{"compound": "Be interstitial in a-Ru37Ta37N26", "system": "relaxed from the largest voids, site-averaged", "method": "r²SCAN", "remark": "a learned potential made the glass", "magnetic moment of Be at its equilibrium site [Bohr magnetons]": 0, "minimum interatomic distance to Be at its resting site [Å]": 1.74}